First-principles data

PBEsol Born charges predicts that the cell's unreacted O-H bonds (5, held in place) around the step Hf-O-H* + SiH3(NiPr2) → Hf-O-SiH3* + HNiPr2 (earlier: HfCl4 binds at O-H and loses Cl as HCl, then H2O replaces the grafted group's Cl with OH, releasing HCl (three times)) on α-cristobalite SiO2(101) with 4.9 single silanols per nm² (1.6 nm² cell) (remark: not checked against measurements; rough, from few k-points) has a summed infrared intensity of their stretches (before the step, field normal to the surface) of 258 km/mol.
PBEsol Born charges gives the cell's unreacted Si-H bonds (9, held in place) around the step H* + H* → H2(g) (at two bonded surface atoms (Si-H and Ge-H)) on Si(110) with a chemisorbed hydrogen overlayer (1.3 nm² cell) (remark: not checked against measurements; the product may have lower forms; rough, from few k-points) a summed infrared intensity of their stretches (after the step, field normal to the surface) of 66 km/mol.